Relaxed structures from a DFT study of the aqueous equilibrium [Y(C2H6O7P2)(H2O)6]⁺ ⇌ [Y(C2H5O7P2)(H2O)6] + H⁺; ligand, in any protonation state: 1-hydroxyethane-1,1-diphosphonate

They can include metastable forms and fragments. Learned potentials proposed many of the starting structures.

A dissolved species (2 C, 18 H, 13 O, 2 P and 1 Y atoms, charge +1, singlet), relaxed in B3LYP-D4 in a continuum of water:
36
pbc="F F F"
Y 1.319 0.717 0.108
O -0.639 0.244 1.235
P -1.595 -0.913 1.027
O -2.846 -0.755 2.014
O -1.017 -2.288 1.242
C -2.25 -0.811 -0.705
C -3.522 -1.639 -0.884
O -2.477 0.562 -1.068
P -0.894 -1.389 -1.839
O 0.347 -0.591 -1.47
O -0.686 -2.918 -1.396
O -1.314 -1.359 -3.268
H -3.371 -2.675 -0.553
H -4.336 -1.2 -0.286
H -3.824 -1.645 -1.941
O 3.34 0.807 1.48
O 3.104 -0.219 -1.239
O 0.894 2.491 1.734
O 1.652 -1.448 1.191
O 2.571 2.593 -0.769
O -0.253 2.166 -1.015
H -3.199 0.15 2.085
H -3.281 0.889 -0.631
H -0.652 -2.987 -0.409
H 3.358 0.218 2.252
H 3.648 1.67 1.8
H 2.851 -1.013 -1.736
H 3.949 -0.428 -0.809
H 1.601 2.741 2.349
H 0.126 2.271 2.287
H 0.802 -1.941 1.266
H 2.27 -2.045 0.741
H 3.54 2.559 -0.716
H 2.323 3.481 -0.466
H -0.42 3.015 -0.578
H -1.121 1.693 -1.035

A dissolved species (2 C, 20 H, 14 O, 2 P and 1 Y atoms, charge +1, singlet), relaxed in B3LYP-D4 in a continuum of water:
39
pbc="F F F"
Y -0.877 1.109 0.04
O 1.261 0.459 -0.718
P 2.151 -0.639 -0.18
O 3.536 -0.651 -0.982
O 2.481 -0.578 1.287
C 1.317 -2.253 -0.504
C 2.287 -3.43 -0.417
O 0.739 -2.158 -1.82
P -0.071 -2.408 0.723
O -0.854 -1.107 0.665
O -0.841 -3.667 0.509
O 0.681 -2.502 2.142
H 2.786 -3.462 0.561
H 1.742 -4.376 -0.559
H 3.052 -3.343 -1.201
O -1.69 2.548 -1.81
O -3.249 0.681 -0.372
O -2.226 0.619 2.167
O -1.813 3.155 1.001
O 0.551 1.246 2.051
O 0.721 3.03 -0.196
O -1.061 -0.091 -2.094
H 3.451 -0.546 -1.946
H 0.39 -3.028 -2.077
H 1.375 -1.803 2.203
H -1.686 3.508 -1.675
H -1.255 2.4 -2.665
H -3.8 0.746 0.425
H -3.639 1.294 -1.015
H -1.738 0.967 2.93
H -2.02 -0.334 2.157
H -2.406 3.063 1.762
H -1.172 3.84 1.25
H 0.941 2.129 2.15
H 1.319 0.634 1.943
H 1.495 2.552 -0.54
H 0.522 3.714 -0.853
H -0.458 -0.872 -2.06
H -1.943 -0.445 -2.283

A dissolved species (2 C, 16 H, 12 O, 2 P and 1 Y atoms, charge +1, singlet), relaxed in B3LYP-D4 in a continuum of water:
33
pbc="F F F"
Y 0.774 0.527 -1.406
O 0.746 -1.224 0.057
P -0.414 -1.646 0.938
O 0.015 -2.906 1.822
O -1.689 -1.999 0.222
C -0.776 -0.254 2.099
C -1.581 -0.723 3.31
O 0.496 0.289 2.503
P -1.687 1.057 1.142
O -0.872 1.324 -0.12
O -1.997 2.237 1.995
O -3.062 0.339 0.725
H -1.833 0.137 3.95
H -2.516 -1.21 3
H -0.99 -1.439 3.898
O 2.575 1.833 -2.286
O 1.886 -1.032 -2.833
O -1.09 -0.788 -2.227
O 1.976 1.395 0.468
O -0.18 1.818 -3.169
H 0.902 -2.848 2.219
H 0.357 0.901 3.245
H -2.878 -0.563 0.368
H 2.805 1.775 -3.228
H 3.417 1.882 -1.806
H 2.844 -0.943 -2.964
H 1.719 -1.982 -2.722
H -1.446 -1.347 -1.496
H -0.924 -1.388 -2.97
H 2.918 1.182 0.549
H 1.538 1.033 1.279
H -1.146 1.827 -3.265
H 0.112 2.736 -3.298

A dissolved species (2 C, 16 H, 12 O, 2 P and 1 Y atoms, charge +1, singlet), relaxed in B3LYP-D4 in a continuum of water:
33
pbc="F F F"
Y 0.838 0.54 -1.364
O 0.659 -1.273 0.012
P -0.544 -1.657 0.853
O -0.215 -2.98 1.684
O -1.826 -1.892 0.103
C -0.836 -0.295 2.069
C -1.693 -0.762 3.246
O 0.459 0.147 2.518
P -1.64 1.114 1.157
O -0.782 1.385 -0.074
O -1.892 2.271 2.061
O -3.05 0.509 0.681
H -1.893 0.083 3.922
H -2.655 -1.164 2.9
H -1.164 -1.546 3.807
O 2.743 1.736 -2.173
O 1.866 -1.063 -2.801
O -1.105 -0.584 -2.267
O 2.04 1.264 0.566
O 0.04 1.973 -3.097
H 0.67 -3.002 2.09
H 0.343 0.735 3.284
H -2.918 -0.389 0.29
H 3.588 1.676 -1.699
H 2.963 1.701 -3.118
H 2.826 -1.026 -2.943
H 1.647 -2.003 -2.695
H -1.515 -1.15 -1.571
H -0.973 -1.157 -3.038
H 2.969 0.997 0.656
H 1.566 0.89 1.35
H -0.918 2.054 -3.226
H 0.401 2.87 -3.183

A dissolved species with 12 outer waters (2 C, 42 H, 25 O, 2 P and 1 Y atoms, charge +1, singlet), relaxed in B3LYP-D4 in a continuum of water:
72
pbc="F F F"
Y 1.041 0.118 0.884
O -0.957 -0.505 1.979
P -1.947 -1.606 1.611
O -3.16 -1.58 2.631
O -1.364 -2.992 1.547
C -2.66 -1.195 -0.054
C -3.939 -1.99 -0.329
O -2.912 0.217 -0.067
P -1.323 -1.58 -1.277
O -0.06 -0.939 -0.753
O -1.164 -3.179 -1.193
O -1.673 -1.208 -2.688
H -3.773 -3.067 -0.194
H -4.73 -1.667 0.362
H -4.28 -1.819 -1.36
O 3.142 0.029 2.166
O 2.621 -0.741 -0.769
O 0.873 1.831 2.643
O 1.337 -2.13 1.683
O 2.224 2.055 -0.052
O -0.632 1.671 0.002
H -3.618 -0.681 2.669
H -3.456 0.478 -0.868
H -1.126 -3.452 -0.242
H 3.039 -0.237 3.094
H 3.623 0.902 2.17
H 2.298 -1.59 -1.158
H 3.531 -0.927 -0.45
H 1.576 1.812 3.311
H 0.014 1.826 3.138
H 0.487 -2.622 1.668
H 2.009 -2.721 1.255
H 2.286 1.96 -1.035
H 1.718 2.881 0.122
H -0.639 2.588 0.333
H -1.538 1.282 0.081
O -1.62 1.502 3.621
H -1.669 1.239 4.553
H -1.458 0.664 3.114
O -4.358 1.023 -2.136
H -5.182 1.439 -1.843
H -3.868 1.727 -2.633
O 1.797 -3.117 -2.003
H 1.537 -2.641 -2.829
H 0.94 -3.368 -1.616
O 3.22 -3.717 0.473
H 2.903 -3.663 -0.447
H 3.951 -3.063 0.514
O -4.146 0.876 2.419
H -3.869 0.877 1.478
H -3.418 1.339 2.882
O 2.239 1.266 -2.695
H 1.264 1.291 -2.829
H 2.404 0.434 -2.202
O -2.835 2.819 -3.518
H -1.962 2.41 -3.294
H -2.81 3.703 -3.122
O 0.782 -1.62 -4.117
H 1.236 -0.763 -4.072
H -0.098 -1.452 -3.714
O -0.568 1.452 -2.8
H -0.566 1.605 -1.827
H -0.942 0.548 -2.885
O 0.565 4.008 0.957
H 0.684 4.945 1.171
H 0.714 3.508 1.788
O 4.274 2.409 1.752
H 5.181 2.351 1.415
H 3.697 2.418 0.955
O 4.873 -1.484 0.641
H 5.807 -1.227 0.642
H 4.434 -0.962 1.351

A dissolved species with 12 outer waters (2 C, 44 H, 26 O, 2 P and 1 Y atoms, charge +1, singlet), relaxed in B3LYP-D4 in a continuum of water:
75
pbc="F F F"
Y -0.303 0.736 0.18
O 1.815 -0.12 -0.367
P 2.603 -1.261 0.264
O 3.963 -1.472 -0.494
O 2.869 -1.105 1.743
C 1.586 -2.802 0.058
C 2.419 -4.07 0.243
O 1.018 -2.763 -1.263
P 0.22 -2.687 1.317
O -0.457 -1.349 1.117
O -0.677 -3.894 1.263
O 0.98 -2.723 2.724
H 2.931 -4.076 1.215
H 1.772 -4.958 0.184
H 3.175 -4.132 -0.552
O -1.601 1.89 -1.506
O -2.673 0.134 0.43
O -1.485 0.909 3.759
O -1.335 2.486 1.542
O 0.943 0.849 2.302
O 1.059 2.679 -0.353
O -0.47 -0.597 -1.852
H 4.016 -1.204 -1.489
H 0.254 -3.397 -1.355
H 1.758 -2.107 2.688
H -2.042 2.733 -1.26
H -1.137 2.017 -2.357
H -2.941 -0.266 1.304
H -3.284 0.87 0.273
H -0.592 0.678 3.429
H -2.067 0.166 3.484
H -1.573 2.025 2.387
H -0.803 3.27 1.825
H 1.42 1.714 2.384
H 1.656 0.17 2.279
H 1.638 2.519 -1.129
H 0.608 3.546 -0.503
H 0.151 -1.354 -1.71
H -1.362 -1.011 -1.937
O 2.381 -2.781 -3.673
H 1.696 -2.567 -4.325
H 1.908 -2.814 -2.809
O -3.316 -0.962 2.785
H -3.23 -1.953 2.735
H -4.218 -0.789 3.093
O -1.307 -4.148 -1.391
H -1.252 -4.236 -0.412
H -1.911 -3.385 -1.516
O 0.084 1.325 -3.694
H -0.113 0.489 -3.206
H -0.122 1.151 -4.624
O 2.286 3.209 2.124
H 2.1 3.072 1.17
H 1.605 3.872 2.369
O 4.121 -0.82 -2.964
H 3.652 0.043 -2.988
H 3.489 -1.475 -3.357
O -2.731 4.03 -0.264
H -2.521 3.52 0.55
H -3.66 4.299 -0.202
O -3.061 -3.633 2.531
H -2.189 -3.77 2.08
H -2.98 -4.091 3.382
O 2.559 1.476 -2.428
H 2.334 0.825 -1.719
H 1.779 1.454 -3.026
O 0.018 4.797 2.205
H -0.024 5.149 1.286
H -0.439 5.441 2.766
O -2.899 -1.786 -1.569
H -2.993 -1.155 -0.817
H -3.663 -1.634 -2.144
O -0.221 5.095 -0.502
H -0.025 5.795 -1.142
H -1.186 4.911 -0.567
